First-principles data

HISS run on an N vacancy with added 2 H near the interface of Si2N2O on Si(001), 0.2 Å into the Si from interface 1 (remark: one site in one model; one charge is only metastable; the passivant doesn't stay bonded at the defect; the defect moves or rebonds away from this site; the same calculation in HSE06 missed its lab check) finished: transition level above valence band of Si (+3/+1) = -0.33 eV, transition level above valence band of Si (+2/+1) = -0.77 eV
HISS run on regular Si-Si bond with added OH near the interface of nitrided SiO2 on Si(001), 1.2 Å into the Si from interface 1 (remark: one site in one model; one charge is only metastable; a lower structure may be missing; the same calculation in HSE06 missed its lab check) finished: transition level above valence band of Si (+1/-1) = 1.42 eV
DFT (r2SCAN) run on silicon vacancy close to the Si(001)/HfO2 interface, 0.3 Å into the Si from interface 2, the lower (001) face of Si against HfO2, at a site bonded to 2 O + 2 Si (remark: one site in one model; one charge is only metastable; includes a wider rearrangement of the stack; the same calculation in HSE06 missed its lab check) finished: transition level above valence band of Si (+2/0) = -0.10 eV, transition level above valence band of Si (0/-1) = 0.98 eV
hybrid DFT (HSE06) run on O vacancy near the interface of Hf0.5Zr0.5O2/SiO2 on the Si(001) substrate, 0.9 Å into the amorphous SiO2 from interface 2, the first interface of SiO2 with Hf0.5Zr0.5O2, at a site bonded to 1 Si + 1 Zr (remark: one site in one model; one charge is only metastable; includes a wider rearrangement of the stack; this method missed its lab check) finished: transition level above valence band of Si (+2/0) = 1.79 eV, transition level below conduction band of Si (+2/0) = -0.67 eV, transition level above valence band of amorphous SiO2 (+2/0) = 5.34 eV, transition level below conduction band of amorphous SiO2 (+2/0) = 2.13 eV, transition level above valence band of amorphous Hf0.5Zr0.5O2 (+2/0) = 4.90 eV, transition level below conduction band of amorphous Hf0.5Zr0.5O2 (+2/0) = 0.41 eV
hybrid DFT (HSE06) run on missing nitrogen atom with 2 added hydrogen atoms near the Si(001)/Si3N4 interface, 2.1 Å into the amorphous Si3N4 from interface 1 (remark: one site in one model; one charge is only metastable; the passivant doesn't stay bonded at the defect; the defect moves or rebonds away from this site; this method missed its lab check) finished: transition level above valence band of Si (+3/+2) = 1.48 eV
DFT (r2SCAN) run on a Si dangling bond (backed by two Si and one O) with added O near the interface of HfO2/SiO2 on Si(001), 0.5 Å into the Si from interface 4, the lower (001) face of Si against SiO2 (remark: one site in one model; one charge is only metastable; a lower structure may be missing; the passivant also bonds to other atoms; includes a wider rearrangement of the stack; the same calculation in HSE06 missed its lab check) finished: transition level above valence band of Si (0/-1) = -0.34 eV
hybrid DFT (HSE06) run on silicon vacancy close to the Si(001)/Al2O3 interface, 4.6 Å into the Si from interface 1, the upper (001) face of Si against Al2O3, at a site bonded to 4 Si (remark: one site in one model; one charge is only metastable; a nearby site is lower; a lower state of another sort isn't counted; includes a wider rearrangement of the stack; not converged with the cell's size; this method missed its lab check) finished: transition level above valence band of Si (+1/0) = -0.15 eV, transition level below conduction band of Si (+1/0) = 1.28 eV, transition level above valence band of amorphous Al2O3 (+1/0) = 2.05 eV, transition level below conduction band of amorphous Al2O3 (+1/0) = 3.39 eV
hybrid DFT (HSE06) run on V_Si(H)_2 complex in the near-interface region of Si4O5N2 on Si(001), 1.0 Å into the Si from interface 1 (remark: one site in one model; one charge is only metastable; this method missed its lab check) finished: transition level above valence band of Si (+2/+1) = -0.13 eV, transition level above valence band of Si (-1/-2) = 1.51 eV